Calculated properties

With PBEsol+D3, we obtain for rhombohedral O12RbSb3Sn2 (space group R-3, No. 148) (remark: doubtful: it includes the strain energy of another functional's geometry) an E_form of -1.26 eV atom⁻¹.
With GGA-PBE, we obtain for Ta2NbPO10 (space group Pm) an E_form of -2.40 eV atom⁻¹.
With GGA-PBEsol, we obtain for rhombohedral Ge5PbSn4 (space group R3m, No. 160) an E_form of 0.11 eV atom⁻¹.
Measurements on MgO3Ti (R-3) find a formation enthalpy of -1572.6 kJ/mol (298.15 K, solution calorimetry). With SCAN, we obtain for tetragonal MgO3Ti (space group P4mm, No. 99) an E_form of -3.06 eV atom⁻¹.
Calculations on ZrTi3Si4 (space group Pmm2) with GGA-PBE yield an E_form of -0.51 eV atom⁻¹.
Calculations on monoclinic Hf2O8SiTi (space group Pm, No. 6) with r2SCAN meta-GGA yield an E_form of -3.41 eV atom⁻¹.
Calculations on trigonal BaCCd2Te (space group P3m1, No. 156) with vdW-DF-C09 yield an E_form of -0.01 eV atom⁻¹.
Calculations on monoclinic C2GePb3 (space group Pm, No. 6) with r2SCAN+rVV10 (remark: doubtful: it includes the strain energy of another functional's geometry) yield an E_form of 1.16 eV atom⁻¹.
Calculations on trigonal C4GeSi4Sn (space group P3m1, No. 156) with SevenNet-0 (machine-learned potential) yield an E_form of 0.22 eV atom⁻¹.
With r2SCAN meta-GGA, we obtain for orthorhombic CdHg2Te4Zn (space group Pmm2, No. 25) an E_form of -0.37 eV atom⁻¹.
Calculations on orthorhombic Ba3O9SnTi2 (space group Cmmm, No. 65) with r2SCAN meta-GGA yield an E_form of -3.06 eV atom⁻¹.
Calculations on tetragonal Li2NbS6Ta (space group P4/m, No. 83) with SevenNet-l3i5 (machine-learned potential) yield an E_form of -0.84 eV atom⁻¹.
Calculations on Bi2Sb2SeTe5 (space group Pm) with TPSS yield an E_form of -0.21 eV atom⁻¹.
Calculations on monoclinic AgAu3Sn4 (space group P2/m, No. 10) with PET-OMat-S (machine-learned potential) yield an E_form of -0.16 eV atom⁻¹.
In experiments on GdAlO3 (perovskite, Pnma), the formation enthalpy is -1785 kJ/mol (298 K). With SevenNet-0+D3(BJ) (machine-learned potential), we obtain for GdAlO3 (space group P3m1) an E_form of -3.03 eV atom⁻¹.
Calculations on trigonal AsGaIn2Sb2 (space group P3m1, No. 156) with PET-OMat-S (machine-learned potential) yield an E_form of -0.14 eV atom⁻¹.
Calculations on GaAlNP (space group P-6m2) with SevenNet-0 (machine-learned potential) yield an E_form of -0.11 eV atom⁻¹.
With GGA-PBE, we obtain for orthorhombic Ge8Mo2NbW (space group Pmmm, No. 47) an E_form of -0.11 eV atom⁻¹.
Calculations on Li2GaAlO4 (space group Pc) with MACE-MPA-0+D3(BJ) (machine-learned potential) yield an E_form of -2.58 eV atom⁻¹.
Calculations on trigonal AlGa2In3P6 (space group P3m1, No. 156) with GGA-PBEsol yield an E_form of -0.29 eV atom⁻¹.
Calculations on orthorhombic CdO4Sn3 (space group Pmm2, No. 25) with PBE+D3(BJ) yield an E_form of -1.21 eV atom⁻¹.
With PW91, we obtain for Mn2CuNiIn8 (space group P422) (remark: doubtful: it includes the strain energy of another functional's geometry) an E_form of 0.04 eV atom⁻¹.
With GGA-PBE, we obtain for W2Ir3Co3 (space group Amm2) (remark: doubtful: it includes the strain energy of another functional's geometry) an E_form of -0.19 eV atom⁻¹.
With MACE-MPA-0 (machine-learned potential), we obtain for cubic AlLi2Ti (space group Fm-3m, No. 225) an E_form of 0.09 eV atom⁻¹.
With DFT-LDA, we obtain for ZrSe (space group P63/mmc) an E_form of -1.46 eV atom⁻¹.
Calculations on Pb3SSe2 (space group Immm) with r2SCAN meta-GGA yield an E_form of -0.67 eV atom⁻¹.
With DFT-LDA, we obtain for tetragonal AgAl4Cu (space group P4/mmm, No. 123) (remark: doubtful: it includes the strain energy of another functional's geometry) an E_form of 0.10 eV atom⁻¹.
With GGA-PBE, we obtain for Tm2Ni6In3 (space group R-3c) an E_form of -0.23 eV atom⁻¹.
Calculations on trigonal CGe5Sn2 (space group P3m1, No. 156) with TPSS (remark: doubtful: it includes the strain energy of another functional's geometry) yield an E_form of 0.45 eV atom⁻¹.
With PET-MAD-S 1.6+D3(BJ) (machine-learned potential), we obtain for tetragonal BrCa2ClH2 (space group P4mm, No. 99) an E_form of -1.72 eV atom⁻¹.
Calculations on monoclinic NbSe5Ta (space group Pm, No. 6) with GGA-PBE yield an E_form of -0.40 eV atom⁻¹.
Calculations on HfZrTaN3 (space group P-3m1) with GGA-PBE (remark: doubtful: it includes the strain energy of another functional's geometry) yield an E_form of -1.57 eV atom⁻¹.